With PET-OMat-S (machine-learned potential), we obtain for neutral N in an interstitial position in fluorite-type CoSi2 in #225 (supercell of 24 atoms, under silicon-rich conditions) an E_form of 1.8 eV.
Calculations on Bi2 In2 Ni3 in #12 with GGA-PBE yield a mean atomic volume of 20 Å^3/atom.
With GGA-PBE, we obtain for a (010)-oriented Bi3 Sb1 Se1 Te5 surface in #8 (6.5 Å slab) a shortest interatomic distance d_min of 2.562 Å.
Calculations on Ir1 Ni3 Pd2 Si3 in #38 with PET-OMat-S (machine-learned potential) yield a mean atomic volume of 13 Å^3/atom.
With r²SCAN, we obtain for Co1 Ni1 Pd1 Si6 in #44 a formation energy from the elements of -0.3 eV atom⁻¹.
Calculations on a substitutional Pb impurity at the Al site in Al1 B1 N2 in #156 (1-in-9 replacement) with vdW-DF-C09 yield a total magnetic moment per cell of 1 Bohr magnetons and a highest spin moment of any atom of 0.321 Bohr magnetons.
Calculations on a (11-20)-oriented Lu1 Na1 S2 surface in #166 (5.8 Å slab) with GGA-PBEsol yield an electron affinity χ of 2.8 eV.
With GGA-PBE, we obtain for a (11-20)-oriented Ge4 Si1 Sn1 surface in #156 (4.1 Å film with H-terminated surfaces) a slab thickness between the outermost non-H nuclei of 2.228 Å and a shortest distance between non-H atoms of 2.404 Å.
Calculations on ordered Ta0.5Nb0.5P in #25 with GGA-PBE yield a mean atomic volume of 16 Å^3/atom.
Calculations on a (001)-oriented Ce1 Te1 surface in #225 (6.2 Å slab) with GGA-PBEsol yield an E_surf of 0.5 J/m^2.
With LDA, we obtain for a neutral vacancy on the Bi sublattice in hexagonal Na3Bi in #194 (supercell of 24 atoms, under bismuth-rich conditions) (remark: doubtful: it includes the strain energy of another functional's geometry) an E_form of 1.6 eV.
Calculations on the (11-20) surface of wurtzite CdS in P63mc (4.1 Å film) with HSE06@PBE yield a calculated direct gap Eg,dir of 3.290 eV. When bulk CdS (P63mc) is measured, the band gap is 2.4 eV (bulk).
Calculations on a neutral vacancy on the As sublattice (site 4 of 5) in Al6 As5 P1 in #156 (48-site supercell) with GGA-PBEsol yield a mean radial displacement of the defect's first coordination shell (positive outward) of -0.250 Å and a maximum change in position of a host atom of 0.537 Å.
With PBE+D3(BJ), we obtain for the (100) surface of LiBeP in P4/nmm (9.0 Å film) an ionization potential of 4.4 eV.
With r²SCAN, we obtain for a (010)-oriented Al1 H3 surface in #58 (3.7 Å slab) (remark: doubtful: it includes the strain energy of another functional's geometry) an E_surf of 0.5 J/m^2.
With r2SCAN+rVV10, we obtain for a freestanding sheet of O1 Tl2 in #166 (layer count 4) an electron affinity χ of 4.0 eV.